Computed values

amorphous AlF3, reaction AlH2* + F* → Al vacancy + AlH2F(g) at a top Al atom (originally bonded to 5 F), lateral cell area of 1.39 nm² / rev-vdW-DF2//r2SCAN+rVV10 (remark: not checked against measurements; a state may be metastable; one site of one small amorphous model) / etch product desorption energy: 3.23 eV
fluorinated β-Ga2O3(010), with 11.6 F per nm², reaction Ga(OiPr)3* → Ga vacancy + Ga(OiPr)3(g) at a top Ga atom (originally bonded to 3 F and 2 O), 1.37 nm² cell / HSE06-D3(BJ)//r2SCAN+rVV10 (remark: not checked against measurements; a state may be metastable; the surface is metastable, as it has a lower form) / etch product desorption energy: 5.13 eV
(110) facet of MgF2, reaction Mg(HCOO)* + F* → Mg vacancy + MgF(HCOO)(g) at a top Mg atom (originally bonded to 5 F), lateral cell area of 1.58 nm² / rev-vdW-DF2//r2SCAN+rVV10 (remark: not checked against measurements) / etch product desorption energy: 5.34 eV
(10-14) facet of NiCl2, reaction Ni(tfac)2* → Ni vacancy + Ni(tfac)2(g) (tfac = trifluoroacetylacetonate) at a top Ni atom (originally bonded to 5 Cl), lateral cell area of 1.44 nm² / RPBE//r2SCAN+rVV10 (remark: not checked against measurements; another spin state is close in energy) / etch product desorption energy: -0.85 eV
fluorinated α-Al2O3 (0001) surface with an F coverage of 10.2 nm⁻², reaction AlI3* → Al vacancy + AlI3(g) at a top Al atom (originally bonded to 3 F and 3 O), rebuilt surface, 1.37 nm² simulation cell / HSE06-D3(BJ)//r2SCAN+rVV10 (remark: not checked against measurements; a state may be metastable; the starting site has a lower form; the surface has many rebuilt forms, and lower ones may exist) / etch product desorption energy: 3.86 eV
(10-14) facet of CoCl2, reaction Co(CO)* + 2 Cl* → Co vacancy + CoCl2(CO)(g) at a top Co atom (originally bonded to 5 Cl), lateral cell area of 1.49 nm² / rev-vdW-DF2//r2SCAN+rVV10 (remark: not checked against measurements; another spin state is close in energy) / etch product desorption energy: 1.61 eV
CuCl2(001), reaction Cu(N2H4)2* + 2 Cl* → Cu vacancy + CuCl2(N2H4)2(g) at a top Cu atom (originally bonded to 4 Cl), 1.67 nm² cell / HSE06-D3(BJ)//r2SCAN+rVV10 (remark: not checked against measurements; a lower magnetic state may exist; a state may be metastable; its electronic state is in doubt) / etch product desorption energy: 2.90 eV
(100) facet of AgCl, reaction Ag(acac)* → Ag vacancy + Ag(acac)(g) at a top Ag atom (originally bonded to 4 Cl), lateral cell area of 1.81 nm² / rev-vdW-DF2//r2SCAN+rVV10 (remark: not checked against measurements; the whole slab distorted, so it may not be the real surface) / etch product desorption energy: 2.30 eV
surface-chlorinated monoclinic HfO2(-111) (Cl coverage: 9.2 atoms/nm²), reaction Hf(hfac)2* + 2 Cl* → Hf vacancy + HfCl2(hfac)2(g) at a top Hf atom (originally bonded to 4 O and 3 Cl), lateral cell area of 1.31 nm² / rev-vdW-DF2//r2SCAN+rVV10 (remark: not checked against measurements; includes the strain of a crowded layer; may include a rearrangement of the surface) / etch product desorption energy: 1.30 eV
β-ZrF4 (-111) facet, reaction ZrBr2* + 2 F* → Zr vacancy + ZrF2Br2(g) at a top Zr atom (originally bonded to 6 F), lateral cell area of 1.80 nm² / r2SCAN+rVV10 (remark: not checked against measurements; a state may be metastable) / etch product desorption energy: 2.27 eV
(01-12) facet of InF3, reaction In(acac)3* → In vacancy + In(acac)3(g) at a top In atom (originally bonded to 6 F), lateral cell area of 1.17 nm² / rev-vdW-DF2//r2SCAN+rVV10 (remark: not checked against measurements; a state may be metastable; crowded by its periodic images) / etch product desorption energy: 2.17 eV
Pt(111) with an adatom, reaction PtCl2(NH3)2* → PtCl2(NH3)2(g) at the added Pt atom (originally bonded to 3 Pt), lateral cell area of 1.67 nm² / r2SCAN+rVV10 (remark: not checked against measurements; a state may be metastable; its electronic state is in doubt; r2SCAN+rVV10's magnetism here may be an artefact) / etch product desorption energy: 2.55 eV
bixbyite-structure In2O3(111) fluorinated to 3.4 F per nm², reaction In(Me2amd)* + 2 F* → In vacancy + InF2(Me2amd)(g) (Me2amd = N,N'-dimethylacetamidinate) at a top In atom (originally bonded to 3 O and 3 F), lateral cell area of 1.78 nm² / r2SCAN+rVV10 (remark: not checked against measurements; a state may be metastable) / etch product desorption energy: 5.78 eV
clean (10-10)-oriented slab of wurtzite ZnO, reaction Zn(hfac)2* + 2 H* (on O) → Zn vacancy holding 2 H + Zn(hfac)2(g) at a top Zn atom (originally bonded to 3 O), lateral cell area of 1.34 nm² / rev-vdW-DF2//r2SCAN+rVV10 (remark: not checked against measurements; a state may be metastable; a structure isn't fully relaxed; crowded by its periodic images) / etch product desorption energy: 2.61 eV
amorphous HfF4, reaction Hf(CH3)2* + 2 F* → Hf vacancy + HfF2(CH3)2(g) at a top Hf atom (originally bonded to 6 F), lateral cell area of 1.39 nm² / rev-vdW-DF2//r2SCAN+rVV10 (remark: not checked against measurements; one site of one small amorphous model) / etch product desorption energy: 2.17 eV
Cu(111) with an adatom, reaction CuCl2(PMe3)2* → CuCl2(PMe3)2(g) at the added Cu atom (originally bonded to 3 Cu), 1.37 nm² cell / rev-vdW-DF2//r2SCAN+rVV10 (remark: not checked against measurements; a state may be metastable) / etch product desorption energy: 2.46 eV
δ-ZnCl2(100), reaction Zn(en)* + 2 Cl* → Zn vacancy + ZnCl2(en)(g) (en = ethylenediamine) at a top Zn atom (originally bonded to 4 Cl), 1.82 nm² cell / RPBE//r2SCAN+rVV10 (remark: not checked against measurements) / etch product desorption energy: 0.48 eV
fluorinated monoclinic ZrO2(-111), with 18.0 F per nm², reaction Zr(NMe2)2* + 2 F* → Zr vacancy + ZrF2(NMe2)2(g) at a top Zr atom (originally bonded to already come out onto the surface, 6.4 Å from its site, and has 6 F), in a rebuilt form of the surface, 1.33 nm² cell / r2SCAN+rVV10 (remark: not checked against measurements; includes a rearrangement of the surface; the surface has many rebuilt forms, and lower ones may exist; the surface is metastable, as it has a lower form) / etch product desorption energy: 3.18 eV
fluorinated rutile SnO2(110), with 9.3 F per nm², reaction Sn(HCOO)2* + 2 F* → Sn vacancy + SnF2(HCOO)2(g) at a top Sn atom (originally bonded to 5 O and 1 F), 1.29 nm² cell / rev-vdW-DF2//r2SCAN+rVV10 (remark: not checked against measurements; a state may be metastable; sensitive to the slab's thickness) / etch product desorption energy: 3.31 eV
Rh(111) with an adatom, reaction Rh(acac)2* → Rh(acac)2(g) at the added Rh atom (originally bonded to 3 Rh), lateral cell area of 1.55 nm² / RPBE//r2SCAN+rVV10 (remark: not checked against measurements; its electronic state is in doubt; r2SCAN+rVV10's magnetism here may be an artefact) / etch product desorption energy: -0.08 eV
YF3(010), reaction YH2* + F* → Y vacancy + YH2F(g) at a top Y atom (originally bonded to 8 F), 1.66 nm² cell / r2SCAN+rVV10 (remark: not checked against measurements) / etch product desorption energy: 6.50 eV
CuI(110), reaction Cu* + I* → Cu vacancy + CuI(g) at a top Cu atom (originally bonded to 3 I), 1.52 nm² cell / RPBE//r2SCAN+rVV10 (remark: not checked against measurements; includes a rearrangement of the surface; the vacancy's form may be peculiar to r2SCAN+rVV10) / etch product desorption energy: 1.77 eV
GaF3(01-12) with one added GaF3 unit, reaction Ga(acac)2* + F* → GaF(acac)2(g) at the added Ga atom (originally bonded to 6 F), 2.01 nm² cell / rev-vdW-DF2//r2SCAN+rVV10 (remark: not checked against measurements; a state may be metastable) / etch product desorption energy: 2.83 eV
LaF3(0001), reaction La(OCH3)2* + F* → La vacancy + LaF(OCH3)2(g) at a top La atom (originally bonded to 9 F), 1.33 nm² cell / HSE06-D3(BJ)//r2SCAN+rVV10 (remark: not checked against measurements) / etch product desorption energy: 6.15 eV
HfF4(100), reaction HfCl4* → Hf vacancy + HfCl4(g) at a top Hf atom (originally bonded to 6 F), 1.52 nm² cell / RPBE//r2SCAN+rVV10 (remark: not checked against measurements; a state may be metastable) / etch product desorption energy: -0.99 eV
Co(0001) with an adatom, reaction CoCl2(CO)* → CoCl2(CO)(g) at the added Co atom (originally bonded to 3 Co), 1.31 nm² cell / rev-vdW-DF2//r2SCAN+rVV10 (remark: not checked against measurements; a state may be metastable; another spin state is close in energy) / etch product desorption energy: 3.61 eV
ZnF2(110) slab with one more ZnF2 unit, reaction ZnCl* + F* → ZnFCl(g) at the added Zn atom (originally bonded to 5 F), lateral cell area of 1.65 nm² / r2SCAN+rVV10 (remark: not checked against measurements) / etch product desorption energy: 2.30 eV
amorphous AlOF, reaction AlBr3* → Al vacancy + AlBr3(g) at a top Al atom (originally bonded to 4 F and 2 O), rebuilt surface, 1.39 nm² simulation cell / r2SCAN+rVV10 (remark: not checked against measurements; a state may be metastable; one site of one small amorphous model) / etch product desorption energy: 4.48 eV